HSE06+D3(BJ) run on TaW3S2Se6 in No. 6, I-on-Se substitution (ISe) (site 5 of 6), on 1 of 12 sublattice sites finished: substitutional energy = 1.21 eV
r²SCAN run on Ti6Bi2N, (0001) thin film, slab thickness of about 14 Å, indexed in the ordered cell, Bi atoms nearest the surface replaced with Sb (remark: doubtful: the cells may be in different spin or electronic states, so their differences needn't come from the stated change) finished: density of states N(E) averaged over approximately E_F ± 0.2 eV = 0.872 states/eV per atom
r²SCAN run on Rh7Co2 in No. 162 (remark: not the ground state) finished: formation energy = 0.04 eV atom⁻¹
r²SCAN run on TiNi3Si4 in Pm finished: unit-cell edge length a = 5.584 Å, lattice parameter b = 2.938 Å, c-axis length = 6.257 Å
PET-OMat-S (machine-learned potential) run on Cs2NiBr5 in No. 107 finished: incompressibility = 8 GPa
evGW@r²SCAN run on AlNbO4 in P21212, neutral O vacancy (next to 1 Al and 2 Nb), 24-atom cell finished: calculated largest energy gap near the Fermi level = 2.317 eV, calculated E_LUMO − E_HOMO = 1.617 eV
r²SCAN+rVV10 run on Sb2AsS2 in No. 12, Pt-on-As substitution (PtAs), on 1 of 6 sublattice sites finished: calculated E_LUMO − E_HOMO = 0.000 eV
vdW-DF-cx run on Ca2TaIr4Si3 in No. 115, neutral Si-on-Ir antisite defect (SiIr) (site 1 of 3), calculated in a cell of 30 atoms finished: density of states N(E) averaged over approximately E_F ± 0.4 eV = 0.523 states/eV per atom
GGA-PBEsol run on TiAuAl in No. 187 (remark: without LO-TO splitting) finished: maximum zone-center phonon frequency (no LO-TO splitting) = 341 cm^-1
GGA-PBEsol run on WIr5Al4 in No. 123 finished: density of states N(E) averaged over approximately E_F ± 0.2 eV = 0.292 states/eV per atom
SevenNet-l3i5 (machine-learned potential) run on A15 V3Pt in No. 223, Ru-on-vanadium substitution (Ru_V), on 1 of 24 sublattice sites finished: substitutional energy = -0.58 eV
HSE run on Ca2RhN2 in No. 139, (001) face, d_slab = 6.1 Å finished: density of states N(E) averaged over approximately E_F ± 0.2 eV = 0.597 states/eV per atom
r²SCAN run on Na2MoCl5F in No. 8 (remark: doubtful: the cell and its end members may not have kept one structure) finished: mixing enthalpy with respect to P-31m Na2MoF6 and P-31m Na2MoCl6 = 9.034 meV per atom
GGA-PBEsol run on Sr2Pt4GaAl3 in No. 115, neutral Pt vacancy defect (VPt) (site 2 of 3), calculated in a cell of 30 atoms finished: density of states N(E) averaged over approximately E_F ± 0.4 eV = 0.469 states/eV per atom
r²SCAN+rVV10 run on RbMnCl2Br in No. 140, neutral Br-on-Mn antisite defect (BrMn), calculated in a cell of 40 atoms (remark: doubtful) finished: calculated E_LUMO − E_HOMO = 0.000 eV
r²SCAN run on Zr2CuGe4 in No. 63, (001) face, d_slab = 7.5 Å finished: WF = 4.26 eV